DFT results

tetragonal Sn3In2O6 (No. 139) was studied in AM05, where its computed energy band gap equals 0.31 eV.
tetragonal Sc2GaN3 (No. 139) (ε = -3.6% along [001], all other strain components zero) was studied in AM05, where its computed energy band gap equals 0.27 eV.
Within PBE, Sn2GeSi3N8 (Pm) is found to have a computed energy band gap of 1.67 eV.
rhombohedral K2MoCl3Br3 (No. 160) (uniaxial strain ∥ [0001]: -1.5%) was studied in PBE, where its computed energy band gap equals 0.00 eV.
Within PW91, Cd2ZnS3 (P3m1) is found to have a computed energy band gap of 1.12 eV.
Within r2SCAN+D3(BJ), orthorhombic KLi2F3 (No. 71) (at 4.5 GPa) is found to have a computed energy band gap of 8.08 eV.
In2B3N3P2 (Cm) was studied in PBEsol, where its computed energy band gap equals 0.61 eV.
Within r2SCAN, GeSiO4 (P21) is found to have a computed energy band gap of 4.87 eV.
olivine-type beryllium aluminate (+3.38% shear, axes [001] and [100]) was studied in HSE06@PBE, where its computed energy band gap equals 7.93 eV. When unstrained BeAl2O4 (Pnma) is measured, the band gap is 9.0 eV (approximate value).
rhombohedral Li2TaNbO6 (No. 146) was studied in HSE06, where its computed energy band gap equals 5.00 eV.
Within PBE, cubic ordered Cs0.25Rb0.75H (No. 221) (uniaxial strain ∥ [110]: -0.75%) is found to have a computed energy band gap of 2.48 eV.
Zn5HgSe2Te4 (P3m1) (on the lattice of Cd5HgSe2Te4) was studied in HSE06, where its computed energy band gap equals 0.24 eV.
Within vdW-DF-cx, MgBr2 (P63/mmc) is found to have a computed energy band gap of 2.16 eV. Measurements on MgBr2 (P-3m1) find a band gap of 8.2 eV.
Within PBEsol, trigonal Ni2In2Bi (No. 156) is found to have a computed energy band gap of 0.00 eV.
Within PBE, Au2Na (Fd-3m) (+1.5% uniaxial strain along [110], other dimensions held) is found to have a computed energy band gap of 0.00 eV.
MgLu2TiO6 (P4/mmm) was studied in PBE, where its computed energy band gap equals 2.06 eV.